First-principles data

compound, symmetry, case, method, remark, result
wurtzite GaN with Mg on 8.33% of the cation sites and Ge on 8.33% of the cation sites, -, "stress-free, one quasi-random Ga40Mg4Ge4N48 cell", r2SCAN+rVV10, -, average Z*_Born(Ga) for directions perpendicular to c 2.64 e; average Born effective charge of Ga along the c axis 2.77 e; average Z*_Born(Mg) for directions perpendicular to c 1.85 e; average Born effective charge of Mg along the c axis 2.00 e; average Z*_Born(Ge) for directions perpendicular to c 3.12 e; average Born effective charge of Ge along the c axis 3.12 e
hydroxylated monoclinic ZrO2(-111) with 4.5 bridging OH/nm², -, "reaction O-H* + Zr(NMe2)4 → O-Zr(NMe2)3* + HNMe2 (first ligand exchange), surface supercell of 1.33 nm²", r2SCAN+rVV10, -, Bader charge of reacting H (TS) 0.56 e; Bader charge of reacting Zr (TS) 2.54 e; Bader charge of reacting N (TS) -1.20 e
"Zn-site-doped ZnO (P63mc, [In]/([In]+[Zn]) = 6.25%, N_In = 2.6×10²¹ cm⁻³)", -, "periodically doped with neutral impurities, r2SCAN cell parameters from before doping, excluding SOC", TASK on r2SCAN geometries, not checked against measurements, penetration of the Fermi level into the rigid conduction band of the undoped host filled with as many electrons 1.711 eV; rigid-band DOS at E_F of the host at the same n-type carrier concentration 3.2e+21 per eV per cm³
"Si-doped, O-deficient polar orthorhombic Pca2_1 ZrO2 with Si on 6.25% of cation sites and uncompensated vacancies on 3.12% of O sites", -, "0 GPa, Zr30Si2O62 quasirandom supercell, single configuration", LDA, not checked against measurements, "Hill-averaged bulk modulus 213 GPa; Hill average of the shear modulus, μ_H 91 GPa"
gaseous ZrOCl, -, name: chlorooxozirconium, ωB97M-V//ωB97X-D3(BJ), not checked against measurements, ionization energy without geometry relaxation 7.22 eV; first adiabatic ionization energy 7.13 eV; EA_v 1.49 eV
gas-phase ion-pair formation e⁻ + AlHPh → AlPh⁺ + H⁻ + e⁻, -, -, ωB97M-V//ωB97X-D3(BJ), not checked against measurements, thermochemical threshold E_th(0 K) 8.64 eV
amorphous In-Zn mixed oxide with a molar In-to-Zn ratio of 1:2, -, "Zn atom (bonded to 4 O; 2.98 Å from the defect) (the lower in coupling of 2 such) at an O vacancy (charge 0; the missing O was bonded to 2 In and 2 Zn; nearest metals In at 1.5 Å, Zn at 1.9 Å, In at 2.6 Å, Zn at 3.0 Å and Zn at 3.0 Å)", r²SCAN, such values missed their lab check; a learned potential made the glass, ⁶⁷Zn NQCC (C_Q) 17.0 MHz; electric field gradient asymmetry parameter 0.70
bare MgO(100), -, "reaction Mg(CH3COO)2* + 2 H* (on O) → Mg vacancy holding 2 H + Mg(CH3COO)2(g) at a top Mg atom (originally bonded to 5 O), 1.41 nm² cell", ωB97M-V//r2SCAN+rVV10, not checked against measurements; a state may be metastable, energy to desorb the etch product 3.09 eV
"Si0.5Ge0.5(001)-(2×1) with H background coverage around the reaction site, fully strained to Si (−2.0%)", -, "reaction SiHCl3(g) → SiHCl2* + Cl* (dissociative adsorption) at the two atoms of one dimer (bare Ge and bare Ge), surface supercell of 2.36 nm²", RPBE//r2SCAN+rVV10, not checked against measurements; one random arrangement of the alloy, E_ads before reaction (negative = bound) 0.27 eV; ΔE_rxn from the separated reactants to the product -0.65 eV
amorphous indium gallium zinc oxide (In:Ga:Zn = 1:2:1 in atomic ratio) with interstitial hydrogen, -, "q = +1, hydroxyl with O–Ga = 1.87 Å and O–Zn = 2.02 Å, next O at 2.05 Å from H", r²SCAN, a learned potential made the glass; this method's wavenumbers just missed their lab check, "ω(O-H), harmonic stretch 3622 cm-1; r(O–H) 0.970 angstrom; Bader atomic charge of H 0.59 e"
TiSi2, Fddd, "Sn migration by the vacancy mechanism, on Si's site, paired with a vacancy of Si, axes a < b < c", optB86b-vdW on r2SCAN geometries, not checked against measurements; activation energies built on it missed their lab check, "migration energy in the (001) plane 0.81 eV; E_m (3D), upper bound 0.88 eV; highest saddle-point energy for solute jumps, relative to the most stable solute–vacancy pair 0.69 eV"
InGaZnO4, #10, "Se substitutional on O (Se_O), Ga and Zn ordered in rows, charge +1, spin 1/2, on the O site with 2 Ga and 2 Zn at a mean 2.03 Å, about Cs symmetry, nucleus: Se with 2 Ga at 2.33 Å and 2 Zn at 2.35 to 2.51 Å, part of the defect and with the most spin", DD-PBE0 on HSE06 geometries, this charge is never the stable one; the isotropic part lacks core polarization, Fermi contact hyperfine parameter a of ⁷⁷Se 60.7 MHz; axial part b of the ⁷⁷Se hyperfine interaction (A∥ = a_iso + 2b) 335 MHz
one Pd atom on defect-free freestanding single-layer GaS, -, "initial adsorption site, periodic layer of 64 atoms per supercell", r2SCAN+rVV10, -, highest occupied level relative to vacuum on the atom side -5.61 eV; ε_LUMO relative to E_vac on the atom's side -3.57 eV
gaseous ZnCl(iPr-amd), -, "name: chloro(N,N'-diisopropylacetamidinato)zinc", ωB97X-D3(BJ), -, "q_Hirshfeld(Zn) 0.51 e; q_Hirshfeld(Cl) -0.36 e; Hirshfeld charge on the N,N'-diisopropylacetamidinato ligand -0.15 e"
β-Si3N4(0001) with 6.0 NH2 and 6.0 NH per nm², -, "band of the symmetric N-H stretch of NH2 bonded to Si (2 modes per cell) at the reacting site after the step N-H* + Hf(NEtMe)4 → N-Hf(NEtMe)3* + HNEtMe, 1.5 nm² cell", r2SCAN+rVV10, not checked against measurements; the product may have lower forms, IR band intensity per simulation cell (electric field along the surface normal) 8.3 km/mol
Si dangling bond back-bonded to two Si and one O near the interface of the HfO2/SiO2/Si(001) stack, -, "0.5 Å into the Si from interface 4, the lower (001) face of Si against SiO2, total charge +1, reaction: Si-H → bare Si + H on a nearby anion", r²SCAN, "one path at one site in one model; the products have a lower arrangement; only H's modes are counted, with one too many at the saddle; the same calculation in HSE06 missed its lab check", "ZPE correction to the forward barrier (H) -0.073 eV; ZPE correction to the forward barrier (D) -0.052 eV; zero-point vibrational energy correction to the reverse activation barrier, ordinary hydrogen (¹H) -0.169 eV; zero-point energy correction to the reverse barrier for deuterium -0.119 eV; ZPE correction to the reaction energy (H) 0.095 eV; zero-point energy contribution to ΔE of reaction, with deuterium 0.067 eV"